{"compound": "orthorhombic Li2VBr2Cl2", "space_group": "Cmmm, orthorhombic", "method": "DFT (r2SCAN)", "density [g/cm³]": 3.32, "energy above competing phases [meV/atom]": 10, "cohesive energy [eV/atom]": 3.60}
{"compound": "TlCr2F7", "space_group": "C2/m", "method": "r2SCAN+rVV10", "density [g/cm³]": 5.03, "energy above competing phases [meV/atom]": 36, "cohesive energy [eV/atom]": 4.49}